Simulation summary

1. the reaction HI* → H* + I* on Si-terminated TaSi2(10-12): rev-vdW-DF2 (remark: this method missed its lab check) activation barrier from the adsorbed reactant 0.04 eV, energy of the transition state relative to the gas-phase reactant -0.29 eV
2. the reaction CH3NHCH2* → CH3NHCH* + H* on Ru(0001): RPBE//rev-vdW-DF2 activation barrier from the adsorbed reactant 0.38 eV
3. reaction AlH2(Cp)* → AlH(Cp)* + H* on Al-terminated RuAl(100): r2SCAN+rVV10//rev-vdW-DF2 (remark: the same calculation in rev-vdW-DF2 missed its lab check; the saddle has no imaginary mode on a rigid slab) activation barrier from the adsorbed reactant 1.13 eV, energy of the transition state relative to the gas-phase reactant -1.57 eV
4. Ta(HCl)(NH)Cl* → Ta(NH)Cl* + HCl* on the N-terminated ε-TaN(101̄1) surface: RPBE//rev-vdW-DF2 (remark: only an estimate, as no saddle converged; a reactant or product has no intact minimum) activation barrier from the adsorbed reactant 0.50 eV